| Compound | System | Theory | Remark | Result |
|---|---|---|---|---|
| pristine TiN(100) | tricarbonyl(trimethylenemethane)ruthenium adsorbed on a full inhibitor layer of octylphosphonic acid (bound by OctPO3H2 → PC8H18O3* + ½ H2; 5.0 per nm²), lateral cell area: 1.78 nm² | optB88-vdW//r²SCAN+rVV10 | not checked against measurements | molecular adsorption energy (negative if bound) -0.54 eV |
| clean tungsten (110) surface | reaction [C6H6N]* + Hf(MeCp)2Me2 → Me* + [C6H6N]Hf(MeCp)2Me* (Hf(MeCp)2Me2 = dimethylbis(methylcyclopentadienyl)hafnium) at a full inhibitor layer of aniline (bound by aniline → C6H6N* + ½ H2; 2.7 per nm²), lateral cell area: 1.48 nm² | rev-vdW-DF2//r²SCAN+rVV10 | not checked against measurements | saddle-point energy relative to the isolated reactants 0.41 eV; activation barrier from the adsorbed state 1.16 eV; reaction energy before product desorption, relative to the separated reactants -0.80 eV |
| clean ruthenium (0001) surface | bis(ethylcyclopentadienyl)ruthenium adsorbed on a full inhibitor layer of 1,3-diisopropylimidazol-2-ylidene (bound by IiPr → C9H15N2* + ½ H2; 1.9 per nm²), 1.57 nm² supercell, gas pressure 10 Pa | transition-state theory on optB88-vdW//r²SCAN+rVV10 | not checked against measurements; with estimated vibrations | log10(equilibrium coverage) of the molecularly adsorbed species at 250 °C, as a fraction of sites and with reactions neglected -6.6 |
| methylated a-SiO2 slab modeling SiOCH, bearing 2.8 Si-CH3 groups and 1.4 OH groups per nm² | reaction O-H* + Cu(dmap)2 → O-Cu(dmap)* + Hdmap (Cu(dmap)2 = bis(1-dimethylamino-2-propoxo)copper) at a full inhibitor layer of (dimethylamino)trimethylsilane (bound by SiMe3(NMe2) + H* → SiC3H9* + C2H7N; 0.7 per nm²), 1.45 nm² supercell, gas pressure 10 Pa | transition-state theory on rev-vdW-DF2//r²SCAN+rVV10 | not checked against measurements; one patch of a glass that a learned potential made; the slab may have a lower form; with estimated vibrations | Ea(from adsorbed state, 250 °C) in the Arrhenius rate law 0.61 eV; decadic logarithm of the rate coefficient in s⁻¹ for reaction out of the adsorbed state at 250 °C 6.4; lg(k_rev/s⁻¹), T = 250 °C 11.2; activation energy from the local Arrhenius slope for gaseous product desorption at 250 °C 0.85 eV; log10 k_des (k_des in s⁻¹) for the gaseous product at 250 °C 11.1; log10 of the fraction of impinging molecules that react at 250 °C -6.5 |
| clean amorphous HfO2 | bis(ethylcyclopentadienyl)ruthenium adsorbed on a full inhibitor layer of aniline (bound by aniline → C6H6N* + H*; 1.7 per nm²), lateral cell area: 1.19 nm² | transition-state theory on optB88-vdW//r²SCAN+rVV10 | not checked against measurements; crowded by its periodic images; one patch of a glass that a learned potential made; with estimated vibrations | Arrhenius activation energy of molecular desorption at 250 °C 1.09 eV; 150 °C rate constant for desorption as the intact molecule, as log10(k/s⁻¹) 5.2; 250 °C rate constant for desorption as the intact molecule, as log10(k/s⁻¹) 7.7; 350 °C rate constant for desorption as the intact molecule, as log10(k/s⁻¹) 9.4 |
| bare Cu(111) | reaction Ru(tmm)(CO)3 → C7H5O3Ru* + H* (by C-H scission; Ru(tmm)(CO)3 = tricarbonyl(trimethylenemethane)ruthenium), 0.88 nm² cell | r²SCAN+rVV10 | - | dTS(C–H) of the bond cleaved in the reaction 1.76 Å; lower limit of the transition-state imaginary frequency 1028 cm^-1 |